{"formula": "film of tetragonal ZrAl3(001) on orthorhombic BeAl2O4(010)", "xc": "r2SCAN+rVV10 with HSE06 band edges", "remark": "this method failed a lab check: a barrier's change between two metals on one substrate", "electron barrier [eV]": 3.06, "hole barrier [eV]": 5.35}